r²SCAN+rVV10 gives a surface Zr atom (bonded to 6 O, and to C of the adsorbate; 1.6 Å below the adsorbate-free surface's top heavy atom) beside intact adsorbed Ru(EtCp)2 on hydroxylated m-ZrO$_{2}$($\bar{1}$11) at a bridging OH coverage of 4.5 nm⁻² (adsorbed at a surface density of 0.75 × 10¹⁴ per cm²) a shortest Zr–O bond length of 2.00 Å, a largest bonded Zr–O distance of 2.32 Å and a surface–adsorbate Zr–C bond length of 2.89 Å.